Computed values

Within r²SCAN+rVV10, the cubic tantalum carbide (100)/triclinic HZO (001) [baddeleyite (001)] interface, fit 2 is found to have a shortest interatomic distance across the interface of 2.02 Å and an interfacial dipole shift of -0.907 eV.
Fm-3m RbCl(110) on C2/c SrGa4O7(001) was studied in r²SCAN+rVV10, where its shortest interatomic distance across the interface equals 2.28 Å.
Within r²SCAN+rVV10, the fcc rhodium (100)/tetragonal AlInAs₂ (100) [zincblende (110)] interface, fit 2 is found to have a shortest interatomic distance across the interface of 2.36 Å and an interfacial dipole shift of 0.162 eV.
Fm-3m Au(110) on P-62m CaAgP(10-10) was studied in r²SCAN+rVV10, where its shortest interatomic distance across the interface equals 2.38 Å and its interfacial dipole shift equals 2.38 eV.
Within r²SCAN+rVV10, the bcc niobium (110)/orthorhombic Ag₂BaSnSe₄ (010) interface is found to have a shortest interatomic distance across the interface of 2.56 Å and an interfacial dipole shift of -0.223 eV.
Within r²SCAN+rVV10, P63/mmc PdTe(0001) on P-62m CaAgAs(10-10) is found to have a shortest interatomic distance across the interface of 2.54 Å and an interfacial dipole shift of 1.03 eV.
P63/mmc C(0001) on P42/n Ag4SiO4(101) was studied in r²SCAN+rVV10, where its shortest interatomic distance across the interface equals 2.39 Å and its interfacial dipole shift equals -0.723 eV.
Within r²SCAN+rVV10, the tetragonal ditungsten boride (101)/rock-salt sodium iodide (100) interface, fit 2 is found to have a shortest interatomic distance across the interface of 2.69 Å and an interfacial dipole shift of 1.50 eV.
Within r²SCAN+rVV10, the tetragonal molybdenum dioxide (101)/monoclinic niobium pentoxide (100) interface is found to have a shortest interatomic distance across the interface of 2.06 Å and an interfacial dipole shift of -1.84 eV.
the Heusler Co₂FeSi (111)/orthorhombic AuSn₄ (001) interface was studied in r²SCAN+rVV10, where its shortest interatomic distance across the interface equals 2.56 Å.
Within r²SCAN+rVV10, the trigonal Sb₂Te (0001)/hexagonal tungsten diselenide (0001) interface is found to have a shortest interatomic distance across the interface of 3.58 Å and an interfacial dipole shift of 0.153 eV.
the tetragonal niobium phosphide (101)/orthorhombic barium metaplumbate (001) interface was studied in r²SCAN+rVV10, where its shortest interatomic distance across the interface equals 1.92 Å and its interfacial dipole shift equals -0.672 eV.
the fcc silver (110)/orthorhombic tin monosulfide (100) interface was studied in r²SCAN+rVV10, where its shortest interatomic distance across the interface equals 2.70 Å and its interfacial dipole shift equals 0.343 eV.
Within r²SCAN+rVV10, the cubic Sr₃SnO (100)/orthorhombic LaAsTe (001) interface is found to have a shortest interatomic distance across the interface of 2.50 Å and an interfacial dipole shift of -0.651 eV.
the cubic nickel monoaluminide (110)/orthorhombic barium titanate (010) interface was studied in r²SCAN+rVV10, where its shortest interatomic distance across the interface equals 1.81 Å and its interfacial dipole shift equals 1.25 eV.
the rock-salt holmium arsenide (100)/rock-salt magnesium oxide (100) interface, fit 2 was studied in r²SCAN+rVV10, where its shortest interatomic distance across the interface equals 2.30 Å and its interfacial dipole shift equals 0.873 eV.
Within r²SCAN+rVV10, the cubic titanium nitride (100)/tetragonal hafnium oxide (100) interface is found to have a shortest interatomic distance across the interface of 2.00 Å and an interfacial dipole shift of 0.101 eV.
the cubic scandium monosulfide (100)/orthorhombic calcium manganite (010) interface was studied in r²SCAN+rVV10, where its shortest interatomic distance across the interface equals 2.00 Å and its interfacial dipole shift equals -3.30 eV.
Within r²SCAN+rVV10, the bcc potassium (110)/rhombohedral RbLaO₂ (10-14) interface is found to have a shortest interatomic distance across the interface of 2.72 Å and an interfacial dipole shift of 0.945 eV.
Within r²SCAN+rVV10, the monoclinic Ni₃Sn₄ (100)/orthorhombic disilicon dinitride oxide (110) interface is found to have a shortest interatomic distance across the interface of 1.83 Å and an interfacial dipole shift of -0.898 eV.
Within r²SCAN+rVV10, the WC-type molybdenum phosphide (10-10)/wurtz-stannite copper zinc silicon sulfide (110) interface is found to have a shortest interatomic distance across the interface of 2.24 Å and an interfacial dipole shift of 0.664 eV.
Within r²SCAN+rVV10, the cementite-type Cr₃C (001)/silica (100) (P4₁2₁2) interface is found to have a shortest interatomic distance across the interface of 1.96 Å.
Within r²SCAN+rVV10, Pmmn Ag3Sn(100) on I41/a SrAu2O4(100) is found to have a shortest interatomic distance across the interface of 2.05 Å and an interfacial dipole shift of -0.874 eV.
P4/mmm PdHg(101) on I4/mmm OsAl2(001) was studied in r²SCAN+rVV10, where its shortest interatomic distance across the interface equals 2.51 Å and its interfacial dipole shift equals 1.38 eV.
the δ-NbN (100)/triclinic calcium pyrovanadate (100) interface was studied in r²SCAN+rVV10, where its shortest interatomic distance across the interface equals 2.02 Å and its interfacial dipole shift equals -1.05 eV.
Within r²SCAN+rVV10, the bcc niobium (110)/orthorhombic silicon diselenide (010) interface is found to have a shortest interatomic distance across the interface of 2.45 Å and an interfacial dipole shift of -0.205 eV.
the tetragonal zirconium trialuminide (001)/monoclinic Ag₂SiS₃ (001) interface was studied in r²SCAN+rVV10, where its shortest interatomic distance across the interface equals 2.68 Å and its interfacial dipole shift equals 0.142 eV.
the fcc platinum (110)/rhombohedral lanthanum aluminate (10-14) interface, fit 2 was studied in r²SCAN+rVV10, where its shortest interatomic distance across the interface equals 1.99 Å and its interfacial dipole shift equals 0.879 eV.
Within r²SCAN+rVV10, the fcc lead (110)/orthorhombic dicalcium germanide (100) interface, fit 2 is found to have a shortest interatomic distance across the interface of 3.02 Å and an interfacial dipole shift of 1.74 eV.
the fcc aluminum (100)/orthorhombic silicon diselenide (010) interface was studied in r²SCAN+rVV10, where its shortest interatomic distance across the interface equals 3.32 Å and its interfacial dipole shift equals 0.194 eV.
the tetragonal titanium hydride (101)/tetragonal AgYTe₂ (101) interface was studied in r²SCAN+rVV10, where its shortest interatomic distance across the interface equals 1.91 Å and its interfacial dipole shift equals -0.447 eV.
Within r²SCAN+rVV10, the C15 YPt₂ (111)/trigonal SrZn₂P₂ (0001) interface is found to have a shortest interatomic distance across the interface of 2.48 Å and an interfacial dipole shift of -1.76 eV.